compound; case; functional; remark; result
Si-O bond cleavage in Si(OH)2F-OH by HF in aqueous solution; extra explicit waters: 3, etchant: 1 M, mechanism: associative; LC-ωPBE-D3(BJ)/SMD//B3LYP-D4; "this method missed its lab check; the change with temperature is unreliable"; log10 of the Eyring rate per bond in s⁻¹ (80 °C, 1 mol/L of etchant) 5.3
the aqueous cleavage of the Si-N bond of Si(OH)3-NHSiH3 (a cluster model of silicon nitride) by F⁻; no further explicit waters, etchant at 1 mol/L, associative path; ωB97M-V/C-PCM//B3LYP-D4; "this method missed its lab check; the change with temperature is unreliable; with so few waters the separated reactants lie too high, so the etchant seems too reactive; ωB97M-V's Si-N barriers are far below those from measured etch rates"; log10 of the Eyring rate per bond in s⁻¹ (80 °C, 1 mol/L of etchant) 2.2
the aqueous cleavage of the In-O bond of In(OH)2(H2O)-OZn(OH)(H2O)2 (a cluster model of an oxide of In, Ga, Zn or Sn, such as IGZO or ITO) by HCl; 3 further explicit waters, etchant at 1 mol/L, its parts already together, a path on which the metal first binds the new group; r2SCAN-D4/SMD//B3LYP-D4; "this method missed its lab check; the change with temperature is unreliable; the metal has fewer neighbors than in many solids, so may react far more easily than its film; the metal may hold too few waters; ωB97M-V's barriers on metals are below measured ones; forms with a further bridge, which can be much lower, were left out"; log10 of the Eyring rate per bond in s⁻¹ (80 °C, 1 mol/L of preassociated etchant) 7.9
the aqueous cleavage of the Si-Ge bond of SiH(SiH3)2-GeH3 (a cluster model of SiGe) by HF; 3 further explicit waters, etchant at 1 mol/L, associative path; PBE0-D3(BJ)/SMD//B3LYP-D4; "this method missed its lab check; the change with temperature is unreliable; ωB97M-V's barriers for Ge and SiGe are far above those from measured etch rates"; log10 of the Eyring rate per bond in s⁻¹ (80 °C, 1 mol/L of etchant) -5.0
Ge–Si bond oxidation in GeH2(SiH3)-SiH3 (SiGe model cluster) by aqueous HO2⁻; without extra explicit H₂O, c(etchant) = 1 mol/L, stepwise oxidation route; ωB97M-V/C-PCM//B3LYP-D4; "this method missed its lab check; the change with temperature is unreliable; with so few waters the separated reactants lie too high, so the etchant seems too reactive; ωB97M-V's barriers for Ge and SiGe are far above those from measured etch rates"; log10 of the Eyring rate per bond in s⁻¹ (80 °C, 1 mol/L of etchant) 7.2
acidic Si–O hydrolysis (cluster: Si(OH)3-OSiH3, model for: SiO2, etchant: aq. H3O⁺); extra explicit waters: 2, etchant: 1 M, mechanism: associative; PBE0-D3(BJ)/SMD//B3LYP-D4; "this method missed its lab check; the change with temperature is unreliable; probably too high, as the hydronium must stay beside the bond"; "log10 of the Eyring rate per bond in s⁻¹ (80 °C, 1 mol/L of etchant) -0.7; log10 of the Eyring rate per bond in s⁻¹ (160 °C, 1 mol/L of etchant) 0.2"
aqueous cleavage of the Si-O bond of Si(OH)-O at a corner of the cube Si8O12, whose other corners bear H (a cluster model of SiO2) by HF2⁻; extra explicit waters: 3, etchant: 1 M, mechanism: associative; r2SCAN-D4/SMD//B3LYP-D4; "this method missed its lab check; the change with temperature is unreliable"; log10 of the Eyring rate per bond in s⁻¹ (80 °C, 1 mol/L of etchant) 4.4
the aqueous cleavage of the Si-F bond of Si(SiH3)3-F (a cluster model of silicon after a halogen's etch) by water (helped by HF); 3 further explicit waters, etchant at 1 mol/L, associative path; LC-ωPBE-D3(BJ)/SMD//B3LYP-D4; "this method missed its lab check; the change with temperature is unreliable"; log10 of the Eyring rate per bond in s⁻¹ (80 °C, 1 mol/L of etchant) 1.5
H3PO4-induced splitting of Hf(OH)2F-OHf(OH)3 (HfO2 model cluster) at its Hf–O bond under aqueous conditions; 3 extra explicit H2O, [etchant] = 1 M, incoming ligand coordinates to the metal first; r2SCAN-D4/SMD//B3LYP-D4; "this method missed its lab check; the change with temperature is unreliable; the metal has fewer neighbors than in many solids, so may react far more easily than its film; the metal may hold too few waters; ωB97M-V's barriers on metals are below measured ones; forms with a further bridge, which can be much lower, were left out"; "log10 of the Eyring rate per bond in s⁻¹ (80 °C, 1 mol/L of etchant) 2.4; log10 of the Eyring rate per bond in s⁻¹ (160 °C, 1 mol/L of etchant) 4.5"
Si-N cleavage reaction in silicon nitride wet etching by aqueous OH⁻ (model cluster Si(NH2)2F-NHSiH3); 1 further explicit water, etchant at 1 mol/L, associative path; ωB97M-V/C-PCM//B3LYP-D4; "this method missed its lab check; the change with temperature is unreliable; with so few waters the separated reactants lie too high, so the etchant seems too reactive; ωB97M-V's Si-N barriers are far below those from measured etch rates"; log10 of the Eyring rate per bond in s⁻¹ (80 °C, 1 mol/L of etchant) 5.4
the aqueous oxidation of the Si-Si bond of SiH-Si across the dimer of a nine-atom cage cut from Si(100) and capped with H (a cluster model of silicon) by H2O2; 3 further explicit waters, etchant at 1 mol/L, multistep oxidation; r2SCAN-D4/SMD//B3LYP-D4; "this method missed its lab check; the change with temperature is unreliable"; log10 of the Eyring rate per bond in s⁻¹ (80 °C, 1 mol/L of etchant) -2.5
Ge-H cleavage in Ge(GeH3)F2-H by F⁻ (Ge cluster model, aqueous); extra explicit waters: 3, etchant: 1 M, mechanism: associative; ωB97M-V/C-PCM//B3LYP-D4; "this method missed its lab check; the change with temperature is unreliable; ωB97M-V's barriers for Ge and SiGe are far above those from measured etch rates"; log10 of the Eyring rate per bond in s⁻¹ (80 °C, 1 mol/L of etchant) -8.0
the aqueous cleavage of the Si-O bond of Si(OSiH3)2(OH)-OH (a cluster model of SiO2) by HF with H3O⁺; 3 further explicit waters, etchant at 1 mol/L, its parts already together, associative path; PBE0-D3(BJ)/SMD//B3LYP-D4; "this method missed its lab check; the change with temperature is unreliable"; log10 of the Eyring rate per bond in s⁻¹ (80 °C, 1 mol/L of preassociated etchant) 0.3
the aqueous cleavage of the Ge-Si bond of Ge(GeH3)(SiH3)(OH)-SiH3 (a cluster model of SiGe) by HF; 3 further explicit waters, etchant at 1 mol/L, direct path with no adduct; PBE0-D3(BJ)/SMD//B3LYP-D4; "this method missed its lab check; the change with temperature is unreliable; ωB97M-V's barriers for Ge and SiGe are far above those from measured etch rates"; log10 of the Eyring rate per bond in s⁻¹ (80 °C, 1 mol/L of etchant) -11.2
the aqueous cleavage of the Si-O bond of Si(OH)3-OSiF3 (a cluster model of SiO2) by HF2⁻; 3 further explicit waters, etchant at 1 mol/L, associative path; ωB97M-V/C-PCM//B3LYP-D4; "this method missed its lab check; the change with temperature is unreliable"; log10 of the Eyring rate per bond in s⁻¹ (80 °C, 1 mol/L of etchant) 6.7
aqueous-phase reaction of Si(CH3)3-OSi(CH3)3 with water that breaks the Si–O bond; pure water, 3 explicit water molecules added, direct reaction, no adduct formed; ωB97M-V/C-PCM//B3LYP-D4; "this method missed its lab check; the change with temperature is unreliable"; "log10 of the Eyring rate per bond in s⁻¹ (80 °C, in pure water) -14.7; log10 of the Eyring rate per bond in s⁻¹ (160 °C, in pure water) -11.5"
aqueous cleavage of the Si-F bond of Si(SiH3)3-F (a cluster model of silicon after a halogen's etch) by HO2⁻ (keeping its O-O bond); extra explicit waters: 3, etchant: 1 M, mechanism: associative; PBE0-D3(BJ)/SMD//B3LYP-D4; "this method missed its lab check; the change with temperature is unreliable"; log10 of the Eyring rate per bond in s⁻¹ (80 °C, 1 mol/L of etchant) 5.5
the aqueous cleavage of the Si-O bond of SiF3-OPO(OH)2 (a cluster model of phosphosilicate glass) by water; 3 further explicit waters, in pure water, associative path; ωB97M-V/C-PCM//B3LYP-D4; "this method missed its lab check; the change with temperature is unreliable"; "log10 of the Eyring rate per bond in s⁻¹ (80 °C, in pure water) 10.3; log10 of the Eyring rate per bond in s⁻¹ (160 °C, in pure water) 9.1"
the aqueous cleavage of the Si-O bond of Si(OH)2F-OSiH3 (a cluster model of SiO2) by acid hydrolysis with H3O⁺; 2 further explicit waters, etchant at 1 mol/L, associative path; LC-ωPBE-D3(BJ)/SMD//B3LYP-D4; "this method missed its lab check; the change with temperature is unreliable; probably too high, as the hydronium must stay beside the bond"; "log10 of the Eyring rate per bond in s⁻¹ (80 °C, 1 mol/L of etchant) -0.7; log10 of the Eyring rate per bond in s⁻¹ (160 °C, 1 mol/L of etchant) 0.2"
Si–N bond-breaking reaction between HCl and Si(NH2)2(OH)-NHSiH3 (silicon nitride in the cluster approximation) under aqueous conditions; 1 M pre-complexed etchant, +3 explicit H2O, associative route; LC-ωPBE-D3(BJ)/SMD//B3LYP-D4; "this method missed its lab check; the change with temperature is unreliable; probably overstates the barrier, as another protonated group would leave first; ωB97M-V's Si-N barriers are far below those from measured etch rates"; log10 of the Eyring rate per bond in s⁻¹ (80 °C, 1 mol/L of preassociated etchant) -2.7
In–As bond-breaking step in the wet etching of InAs (modeled by the In(OH)2(H2O)-AsH2 cluster) by CH3COOH(aq); 3 extra explicit H2O, [etchant] = 1 M, incoming ligand coordinates to the metal first; LC-ωPBE-D3(BJ)/SMD//B3LYP-D4; "this method missed its lab check; the change with temperature is unreliable; the metal has fewer neighbors than in many solids, so may react far more easily than its film; the metal may hold too few waters; ωB97M-V's barriers on metals are below measured ones"; log10 of the Eyring rate per bond in s⁻¹ (80 °C, 1 mol/L of etchant) 1.4
Si-Cl bond breaking in SiCl(OH)2-Cl (etch species: OH⁻, solvent: water); 3 extra explicit H2O, [etchant] = 1 M, direct route, no adduct; DLPNO-CCSD(T)/CBS//B3LYP-D4 plus ωB97M-V/SMD solvation; "this method missed its lab check; the change with temperature is unreliable"; log10 of the Eyring rate per bond in s⁻¹ (80 °C, 1 mol/L of etchant) 5.3
Si–Si bond-breaking reaction of SiH2(SiH3)-SiH3, a cluster model for silicon, with HF plus HCl in water; 1 M pre-complexed etchant, +3 explicit H2O, direct reaction, no adduct formed; DLPNO-CCSD(T)/CBS//B3LYP-D4 plus ωB97M-V/SMD solvation; "this method missed its lab check; the change with temperature is unreliable"; log10 of the Eyring rate per bond in s⁻¹ (80 °C, 1 mol/L of preassociated etchant) -9.8
reaction in which Cl2 oxidises the Ge–Ge bond of the germanium model fragment Ge(GeH3)(OH)2-GeH3 in an aqueous medium; oxidation in a single elementary step, 1 molar etchant, 3 more waters included explicitly; LC-ωPBE-D3(BJ)/SMD//B3LYP-D4; "this method missed its lab check; the change with temperature is unreliable; ωB97M-V's barriers for Ge and SiGe are far above those from measured etch rates"; log10 of the Eyring rate per bond in s⁻¹ (80 °C, 1 mol/L of etchant) -3.7